DFT results

* NiRhF<sub>6</sub> (R-3), F-site O (OF), dopant: O, 4.17%: HSE06 (remark: doubtful: two programs disagree under PBEsol) total spin magnetic moment of the cell 11 Bohr magnetons
* InGa<sub>3</sub>Al<sub>4</sub>As<sub>8</sub> (Pm), neutral As vacancy defect (VAs) (site 6 of 8), 64 atoms per supercell: r²SCAN total spin magnetic moment of the cell 1 Bohr magnetons, highest spin magnetic moment among all atomic sites 0.122 Bohr magnetons
* Zr<sub>3</sub>Co<sub>2</sub>PdAl<sub>3</sub> (P31m), neutral Al vacancy defect (VAl), 27 atoms per supercell: LDA mean density of states in a window of roughly ±0.4 eV centred on E<sub>F</sub> 0.667 states/eV per atom
* Pu<sub>2</sub>Rh<sub>2</sub>In (P4/mbm), (100) surface plane, t<sub>film</sub> = 3.7 Å: r²SCAN E<sub>vac</sub> − E<sub>F</sub> 3.0 eV